Compound, Space group, System, Theory, γ_surf [J/m²]
V16Si16As15Te, P4mm, (001) surface, r²SCAN, 0.60
CuReO4, Pnma, (120) surface, r²SCAN+U+rVV10, 0.43
WRe3C2, P-6m2, (10-11) surface, r²SCAN, 3.76
Ag2CuTaTe4, "P-42m, No. 111", (100) slab, r²SCAN, 0.31